First-principles data

the reaction COH* → OH* + C* on Ni(111)
functional: harmonic transition-state theory on optB88-vdW//rev-vdW-DF2
remark: the same calculation in rev-vdW-DF2 missed its lab check on barriers
lg(k_fwd/s⁻¹) at 200 °C: -5.7
lg(k_fwd/s⁻¹) at 300 °C: -2.5
lg(k_fwd/s⁻¹) at 400 °C: -0.3
log10 of the site-normalized backward rate constant in s⁻¹ at unit coverages, 300 °C: 1.3